First-principles data

When the band of the scissor of CH2 bonded to C and Ir (one mode per cell) at the reacting site before the step ZnEt* → Zn* + Et* (earlier: ZnEt2 dissociates at its bond to Et) on pristine Ir(111) (1.0 nm² surface cell) is calculated with rev-vdW-DF2 (remark: such values missed their lab check in r2SCAN+rVV10), the band position (harmonic approximation) is 1384 1/cm.
When the band of the bend of CH bonded to two C and Mo (mixed with the in-plane vibration of H bonded to three Mo; the 2nd highest in wavenumber of 3 such; one mode per cell) at the reacting site after the step C5H5* → C5H4* + H* (earlier: Cp is adsorbed alone) on pristine Mo(110) (1.1 nm² surface cell) is calculated with r2SCAN+rVV10 (remark: such values missed their lab check in r2SCAN+rVV10; the product may have lower forms), the band position (harmonic approximation) is 854 1/cm.
We ran PBEsol at r2SCAN's lattice on P on Si's site next to a vacancy of C in 4H-SiC (P63mc) (4H polytype, charge +2, C3v symmetry, local vibrational mode: the only one, mostly of atoms other than the defect's P, in a phonon gap) (remark: its lab check passed, but had no case like this) and found that its harmonic wavenumber ν̃ is 707 1/cm.
We ran r2SCAN+rVV10 on the band of the bend of NH bonded to Al and Si (one mode per cell) at the reacting site after the step N-H* + SiMe3(NMe2) → N-SiMe3* + HNMe2 on AlN(10-10) with all Al on-top sites singly occupied by NH2 and all N on-top sites by H (0.9 nm² surface cell) (remark: the product may have lower forms) and found that its band position (harmonic approximation) is 1185 1/cm.